Compound, System, Method, Remark, "Arrhenius activation energy of the gaseous product's desorption step, 250 °C [eV]", Common logarithm of k_des in s⁻¹ for the volatile product at 250 °C
amorphous SiO2 with 4.1 OH per nm², "reaction [C2H2N3]* + HfCl4 → Cl* + [C2H2N3]HfCl3 at a full inhibitor layer of 1,2,4-triazole (bound by triazole + OH* → C2H2N3* + H2O; 3.4 per nm²), 1.45 nm² cell, gas at 10 Pa", transition-state theory on optB88-vdW//r2SCAN+rVV10, not checked against measurements; one patch of a glass that a learned potential made; the slab has a lower form; with estimated vibrations, 1.10, 8.5